Computed values

Within PBEsol ΔSCF on r²SCAN+rVV10 geometries, a C atom (in a molecule with no bond to the surface; bonded to 3 H and C; one of 4 alike) of intact adsorbed SiH2(NEt2)2 on SiO₂ (amorphous, Si-CH₃ coverage 4.1 nm⁻²) (θ = 0.69 nm⁻²) (remark: its lab check passed, but had no case like this; one small patch, and a learned potential made the glass) is found to have a core-level C 1s binding energy (from the vacuum level of the adsorbate-free surface, calibrated to one measured line) of 289.08 eV.
Within r²SCAN ΔSCF on r²SCAN+rVV10 geometries, a C atom (in C14H17Ru; bonded to 3 C and Ru; C-C 1.43 to 1.50 Å, C-Ru 2.17 Å) of the adsorbed product of the step Ru(EtCp)2 → C14H17Ru* + H* (Ru(EtCp)2 dissociates at a C-H bond of an ethyl's CH3) on pristine Ru(0001) (θ = 0.99 nm⁻²) (remark: its lab check passed, but had no case like this; the product may have lower forms; the hole is probably overscreened in this small cell; a charge-transfer final state, so the main line may lie higher) is found to have a core-level C 1s binding energy (from the Fermi level, calibrated to one measured line) of 285.50 eV.
A C atom (bonded to O, and to Si of the surface) of intact adsorbed CO on p(2×2) asymmetric-dimer reconstruction of clean Si(100) (θ = 0.85 nm⁻²) was studied in PBEsol ΔSCF on r²SCAN+rVV10 geometries (remark: less sure, as electrons probably drifted into a level that the hole pulls down), where its core-level C 1s binding energy (from the vacuum level of the adsorbate-free surface, calibrated to one measured line) equals 291.65 eV.
A C atom (bonded to 3 H and C; 2.3 Å above the adsorbate-free surface's top heavy atom) of intact adsorbed AlEt3 on pristine monoclinic HfO₂(-111) (θ = 0.76 nm⁻²) was studied in r²SCAN ΔSCF on r²SCAN+rVV10 geometries (remark: its lab check passed, but had no case like this), where its core-level C 1s binding energy (from the vacuum level of the adsorbate-free surface, calibrated to one measured line) equals 289.31 eV.
Within r²SCAN ΔSCF on r²SCAN+rVV10 geometries, a C atom (in C6H16HfN2; bonded to 3 H and N; one of 2 alike) of the adsorbed product of the step O-H* + O-Hf(NEtMe)3* → (O)2Hf(NEtMe)2* + HNEtMe (earlier: Hf(NEtMe)4 binds at O-H and loses NEtMe as HNEtMe) on hydroxylated α-Al2O3(0001), with 15.3 bridging OH per nm² (coverage 0.73 per nm²) (remark: its lab check passed, but had no case like this; the product may have lower forms) is found to have a core-level C 1s binding energy (from the vacuum level of the adsorbate-free surface, calibrated to one measured line) of 289.65 eV.
A C atom (in C4H10Ga; bonded to 2 H, C and Ga, and to Mo of the surface) of reacted GaEt3 (split into C4H10Ga (on Mo) and C2H5 (on Mo)) on pristine Mo(110) (θ = 0.89 nm⁻²) was studied in RPBE ΔSCF on r²SCAN+rVV10 geometries (remark: its lab check passed, but had no case like this; other products may be lower), where its core-level C 1s binding energy (from the Fermi level, calibrated to one measured line) equals 283.74 eV.